Computed values

| Formula | Space group | Case | Functional | Remark | Result |
|---|---|---|---|---|---|
| HfC | - | (110) film, about 14 Å thick, with Ta for the outermost Hf | GGA-PBE | - | N(E) within ~0.2 eV of EF 0.310 states/eV per atom |
| Sn8AuPt | C222, no. 21 | - | optB86b-vdW | - | N(E) within ~0.2 eV of EF 0.391 states/eV per atom |
| chalcopyrite InCuS2 | I-42d, no. 122 | (110) surface plane, 5.9 Å film | PBE+D3 | doubtful: it includes the strain energy of another functional's geometry | surface energy γ 0.66 J/m^2 |
| ilmenite SnCdO3 | R-3, no. 148 | - | LDA | - | E_f -1.60 eV/atom |
| rock-salt GeC | Fm-3m | B substituting for C, 1 in 16 | SevenNet-l3i5 (machine-learned potential) | - | substitutional energy -0.73 eV |
| A-type Lu2O3 | P-3m1 | (0001) surface, 17.2 Å film | GGA-PBEsol | - | ionisation energy 6.46 eV |
| Ta2LiKO6 | Pmm2, no. 25 | neutral V_O (site 3 of 4), 30-atom cell | GGA-PBE | doubtful: the moment doesn't fit the electron count, so bands are partly filled on this k-mesh | total spin magnetic moment of the cell 0.829 Bohr magnetons; maximum spin magnetic moment on a single atom 0.237 Bohr magnetons |
| TiSi3O8 | C222, no. 21 | - | GGA-PBEsol | - | calculated energy band gap 3.05 eV |
| Ni3Ru2Si10 | Immm, no. 71 | - | r²SCAN | - | N(E) within ~0.4 eV of EF 0.265 states/eV per atom |
| In2AlGaO6 | R3 | - | GGA-PBEsol | - | me* 0.23 m_0 |
| GaInSeTe | P3m1, no. 156 | Si_Ga (next to 1 In and 3 Te), 1 in 8 | revPBE+D3 | - | calculated HOMO-LUMO gap 0.000 eV |
| Cd3SSeTe | Imm2, no. 44 | - | GGA-PBE | - | calculated energy band gap 0.44 eV |